First-principles data

LAK on r2SCAN geometries predicts that an O atom (bonded to 1 In, 1 Ga and 1 Zn; 3.28 Å from the defect) at an O vacancy holding one H (charge +1; as H on metal; the missing O was bonded to 2 In, 1 Ga and 1 Zn; nearest metals In at 2.1 Å, Zn at 2.2 Å, Ga at 2.2 Å, In at 2.8 Å and Ga at 3.3 Å) in amorphous InGaZnO4 quenched at 3 K/ps (remark: such values missed their lab check; a learned potential made the glass; includes a lasting rearrangement of the glass) has a C_Q(¹⁷O) of 4.40 MHz.